| crystal | symmetry | experiment | theory | result |
|---|---|---|---|---|
| tetragonal AgZn₂F₆ | P4₂/mnm | - | HSE06 hybrid DFT | calculated lowest direct bandgap 2.55 eV |
| BaThF6 | P-1 | - | r2SCAN meta-GGA | calculated lowest direct bandgap 7.42 eV; calculated band-gap energy (incl. SOC) 7.24 eV |
| monoclinic C₄H₄CdN₆S₄ | C2/c | - | HSE06 hybrid DFT | calculated lowest direct bandgap 3.74 eV; calculated band-gap energy (incl. SOC) 3.63 eV |
| monoclinic C₁₄H₉BrN₂ | P2₁ | - | HSE06 hybrid DFT | calculated lowest direct bandgap 3.30 eV; calculated band-gap energy (incl. SOC) 3.23 eV |
| monoclinic C₉H₆BrNO | C2/c | - | r²SCAN+rVV10 | calculated lowest direct bandgap 2.47 eV |
| rhombohedral Cs₂KIn₃F₁₂ | R3̄m | - | HSE06 hybrid DFT | calculated lowest direct bandgap 6.76 eV; calculated band-gap energy (incl. SOC) 6.76 eV |
| monoclinic MoBr₃Cl | C2/m | - | HSE06 hybrid DFT | calculated lowest direct bandgap 0.34 eV |
| tetragonal Ba₈Sb₅Cl | I4̄ | - | HSE06 hybrid DFT | calculated lowest direct bandgap 1.43 eV; calculated band-gap energy (incl. SOC) 1.25 eV; calculated SOC-corrected minimum direct gap 1.25 eV |
| chalcopyrite ZnSnAs₂ | I4̄2d | band gap = 0.73 eV, band gap = 0.67 eV | GW (G0W0 from r²SCAN) | calculated lowest direct bandgap 0.68 eV; VBM quasiparticle weight Z 0.74; renormalisation factor Z at the conduction-band minimum 0.75; calculated band-gap energy (incl. SOC) 0.58 eV; calculated SOC-corrected minimum direct gap 0.58 eV |
| Na2GaAlSe4 | I-4 | - | HSE06 hybrid DFT | calculated lowest direct bandgap 3.23 eV; calculated band-gap energy (incl. SOC) 3.18 eV |
| PdS6I2 | P-1 | - | r²SCAN+rVV10 | calculated lowest direct bandgap 1.01 eV; calculated band-gap energy (incl. SOC) 0.78 eV |
| monoclinic ordered LiInTe₀.₅Se₁.₅ | C2 | - | HSE06 hybrid DFT | calculated lowest direct bandgap 2.40 eV; calculated band-gap energy (incl. SOC) 2.25 eV; calculated SOC-corrected minimum direct gap 2.25 eV |